Simulation summary

* Si$_{2}$GeSn in R3m, no. 160, neutral antisite germanium on the tin sublattice, supercell of 28 atoms: HSE06 hybrid DFT calculated width of the largest electronic gap close to E$_{F}$ 0.759 eV, calculated HOMO-LUMO energy gap ΔE$_{HL}$ 0.759 eV
* Ag$_{3}$Ca$_{3}$AsP$_{2}$ in P$\bar{6}$2m, no. 189: r²SCAN+D3(BJ) E$_{f}$ -0.91 eV per atom
* H4NF in P63mc, S substituting for N, 1 in 6: LAK (remark: doubtful) total magnetic moment per cell 0.333 μ_B, maximum atom-resolved spin moment 0.010 μ_B
* AlAgRbKF$_{6}$ in F$\bar{4}$3m, no. 216: DFT (PBEsol) lattice constant a 8.423 angstrom
* chromium nitride in I4/mmm, no. 139, substitutional oxygen impurity at the nitrogen site, sublattice concentration 1/16: DFT (PBE) lattice constant a 2.937 angstrom, cell length c 4.124 angstrom, mean distance between the dopant and its 6 nearest neighbours 2.137 angstrom, volumetric strain based on volume per atom 0.610 %
* Sn3GeS4Se4, sheet: r2SCAN meta-GGA (remark: doubtful) EA 5.61 eV
* NiVSi in F$\bar{4}$3m, no. 216: DFT-LDA (remark: doubtful: it includes the strain energy of another functional's geometry) E$_{f}$ -0.35 eV per atom
* Zn$_{5}$CdS$_{6}$ in P3m1, no. 156, neutral sulfur vacancy (site 3 of 6), supercell size: 36 atoms, reference: pure elements: SevenNet-l3i5 (machine-learned potential) defect formation enthalpy ΔH$_{f}$ 3.40 eV